DFT results

| crystal | case | functional | result |
|---|---|---|---|
| solid Ca(tmeda)(C2H12B2N)2 (C2H12B2N has SMILES [BH3-][N+]([BH3-])(C)C) | 4 formula units per primitive cell of the P21/c molecular crystal | rev-vdW-DF2 | mean Ca-N bond length 2.581 Å; mean Ca-B bond length 2.768 Å; shortest intermolecular H-H contact 2.14 Å; shortest intermolecular C-B contact 3.44 Å; shortest intermolecular C-H contact 2.76 Å |
| solid Ca(hmds)2(tmeda) | molecular crystal, space group C2/c, 2 formula units per primitive cell, hypothetical packing copied from the Sr analogue | rev-vdW-DF2 | mean Ca-N bond length 2.451 Å; shortest intermolecular H-H contact 2.18 Å; shortest intermolecular C-H contact 2.97 Å; shortest intermolecular C-C contact 3.79 Å |
| solid Ca(C9H19N4)2 (C9H19N4 has SMILES CC(=CC(C)=NN(C)C)[N-]N(C)C) | 4 formula units per primitive cell of the P21/c molecular crystal | rev-vdW-DF2 | mean Ca-N bond length 2.364 Å; shortest intermolecular H-H contact 2.13 Å; shortest intermolecular C-H contact 2.76 Å; shortest intermolecular C-C contact 3.48 Å |